Ta2WNbGe8 (Pmmm, orthorhombic) by MS2 => DOS near EF (about ±0.4 eV) 0.278 states/eV per atom
Pb2B2O5 (P-1, triclinic) by PBEsol => hole eff. mass (directional harmonic avg.) 2.165 m_e
CoPtSe2 (R-3m, rhombohedral) by PET-OMAD-S (machine-learned potential) (remark: without LO-TO splitting) => maximum zone-center phonon frequency (no LO-TO splitting) 307 cm⁻¹
Al2BiLuO6 (P4/mmm, tetragonal) by LDA (remark: without LO-TO splitting) => maximum zone-center phonon frequency (no LO-TO splitting) 842 cm⁻¹
V2Li5F13 (C2/m, monoclinic) by PBE+U => maximum site-projected spin moment 1.010 μB
LaCu2 (P6/mmm) by PBEsol => ρ_calc 7.434 g/cc, average distance from each atom to its closest neighbor 2.679 Å, lattice parameter along the a axis 4.276 Å, c-axis length 3.753 Å, mean Cu-site bond distance (CN = 3) 2.469 Å; vs measured: a = 4.346, c = 3.807 Å (AlB2 type, X-ray powder diffraction)
WNbCN (Pmm2, orthorhombic), applied [010]–[001] shear of +2.25% by PBE => calculated energy gap 0.0 eV
Ti2SrSi2 (P4mm, tetragonal) by PET-OMat-S (machine-learned potential) (remark: without LO-TO splitting) => maximum zone-center phonon frequency (no LO-TO splitting) 408 cm⁻¹
Cu4In3GaO8 (P2/m), at 12 GPa by PBEsol => lattice parameter along the a axis 5.405 Å, b lattice parameter 3.103 Å, c-axis length 11.46 Å, ρ_calc 6.882 g/cc, average distance from each atom to its closest neighbor 1.869 Å, shortest bond length from Ga to its first coordination sphere 1.951 Å
VCo2Li3O6 (C2/m, monoclinic), uniaxial strain ε = -3% along [010] by PBEsol => maximum site-projected spin moment 1.511 μB, total energy per atom referenced to zero strain 7.584 meV/atom, axial stress under uniaxial loading (tensile positive) -9.678 GPa
Ga4P3As (Amm2, orthorhombic), at 1.5 gigapascals by GW (G0W0@PBEsol) => calculated direct band gap 1.936 eV
Nb5P6 (P63/mcm, hexagonal), (0001) in-plane biaxial strain of -1.5% by PET-MAD-S 1.6 (machine-learned potential) => total energy per atom referenced to zero strain 4.676 meV/atom, direction-averaged in-plane stress σip (positive for tension) -3.029 GPa
zinc-blende InAs (F-43m), -4.5% biaxial strain in the (001) plane, other dimensions held by PBEsol => wavenumber of the lowest-lying optical phonon at the Brillouin zone centre (negative if imaginary) 233.2 cm⁻¹
T1-phase sodium niobate by PBEsol => formation energy from the elements -2.6 eV per atom; vs measured: NaNbO3 (Pbcm): formation enthalpy = -1315.9 kJ/mol (298 K)
MoW2Ta2 (I4mm, tetragonal), (001) in-plane biaxial strain of +2% by PET-OMat-S (machine-learned potential) => V/N 17 Å³/atom
InLiCs2Cl6 (R-3m, rhombohedral), (0001) in-plane biaxial strain of +1.6% by PBEsol => hole eff. mass (directional harmonic avg.) 1.670 m_e, total energy per atom referenced to zero strain 1.426 meV/atom, direction-averaged in-plane stress σip (positive for tension) 0.586 GPa